First-principles data

Formula	Space group	System	Method	Remark	VBM depth below vacuum [eV]
LuSeO₃Cl	Pnma	(010) surface, film thickness 3.4 Å	r²SCAN	-	7.42
Ga₄AlPSb₄	R3m	(112̄0) surface, film thickness 8.5 Å	OFR2	-	4.80
SnPt₂O₆	-	two-dimensional (2D) nanosheet	GAM	-	7.04
GaGeSe	R-3m	sheet, 2 layers	r²SCAN+D3(BJ)	-	5.15
ordered CdS₀.₄Se₀.₆	Imm2	(100) surface, film thickness 8.5 Å	GGA-PBEsol	-	5.81
Mg₂Al₂S₂Se₃	-	two-dimensional (2D) nanosheet	TPSS	-	4.87
ZnVO₃	P1̄	(001) surface, film thickness 10.0 Å	r²SCAN	-	5.45
Cs2PbSn2Te4	C2/m	(010) surface, 8.8 Å film	r²SCAN	-	4.62
Pb₄SnS₄Te	R3m	(112̄0) surface, film thickness 4.2 Å	r²SCAN	-	4.69
Cs₂PtH₄	P4₂/mnm	(100) surface, film thickness 12.2 Å	HSE	-	4.87
Sr4CaO5	I4/m	(110) surface, 16.9 Å film	r²SCAN+D4	-	3.51
θ-aluminum(III) oxide	C2/m	(001) surface, film thickness 10.9 Å	GGA-PBEsol	-	6.63
monoclinic wolframite scandium orthoniobate	-	(010) surface, film thickness 11.3 Å	DFT-LDA	-	7.16
Bi₄Sb₂Se₄Te₅	Cm	two-dimensional (2D) nanosheet, number of layers: 2	r²SCAN+rVV10	doubtful	5.25
Ag₂Al₂SSe₃	C2	(100) surface, film thickness 5.4 Å	HSE	-	6.78
SrCuSeF	P4/nmm	(100) surface, film thickness 4.0 Å	r²SCAN	-	3.85
CdHgZnS₃	P2₁	(100) surface, film thickness 12.0 Å	DFT-LDA	-	5.92
Ga₆Te₄SeS	-	neutral antisite S on the Te sublattice (site 4 of 4) in a sheet, 60-site supercell	DFT-LDA	doubtful	5.48
KVSe₂	P6₃/mmc	(112̄0) surface, film thickness 5.2 Å	WC	doubtful: the cells may differ in a second way, such as a distortion that only some of them made, so their differences needn't come from the stated change	3.52
ordered PdSe₀.₅S₁.₅	Pc	two-dimensional (2D) nanosheet, number of layers: 2	HISS	-	6.09
Ta₂W₂MoS₁₀	Cm	two-dimensional (2D) nanosheet, number of layers: 2	HSE06+D3(BJ)	doubtful	5.89
CoPSe (cobalt phosphoselenide)	P2₁/c	(100) surface, film thickness 16.6 Å	HISS	-	5.53
HgTeSe2	C2/m	sheet, 3 layers	DFT-LDA	-	5.13
Ga2Al3AsSb4	Cm	(010) surface, 8.6 Å film	r²SCAN+D3(BJ)-ATM	-	5.07
Pb₃O₄ (trilead tetraoxide)	Pbam	(100) surface, film thickness 10.2 Å	r²SCAN	-	6.32
NaCaClBr2	Cmcm	(100) surface, 4.1 Å film	r²SCAN	-	7.13
Na₃Ca₂BiO₆	Fddd	(001) surface, film thickness 10.0 Å	HSE	-	5.07
ordered Cd₀.₅Zn₀.₅S	Pmn2₁	(110) surface, film thickness 13.7 Å	r²SCAN+rVV10+SOC	-	6.18
ordered Mg₀.₅Hg₀.₅Te	I4̄2d	(110) surface, film thickness 11.4 Å	DFT-LDA	-	5.51
PbSnSe₂	P4/nmm	(101) surface, film thickness 8.0 Å	HSE	-	4.63
NiBiO₄	I4₁md	(110) surface, film thickness 4.7 Å	r²SCAN	-	7.14
NbOBr₂ (niobium oxydibromide)	C2	two-dimensional (2D) nanosheet, layer number N = 1	DFT-LDA	-	5.63